[transition-state theory on HSE06-D3(BJ)//r2SCAN+rVV10] methylated a-SiO2 slab modeling SiOCH, bearing 2.8 Si-CH3 groups and 1.4 OH groups per nm², reaction Ru(chd)(CO)3 → Ru(chd)(CO)2* + CO (Ru(chd)(CO)3 = tricarbonyl(1,3-cyclohexadiene)ruthenium) at a full inhibitor layer of bis(dimethylamino)dimethylsilane (bound by SiMe2(NMe2)2 + H* → SiC4H12N* + C2H7N; 0.7 per nm²), 1.45 nm² supercell, gas pressure 10 Pa (remark: not checked against measurements; a spectator ligand has slipped on or left its metal; from a constrained structure, not a true saddle; one patch of a glass that a learned potential made; the constraint may raise the top; the slab may have a lower form; the true top may be higher; with estimated vibrations): log10[k(250 °C)/s⁻¹] for the adsorbed precursor state reacting = -9.1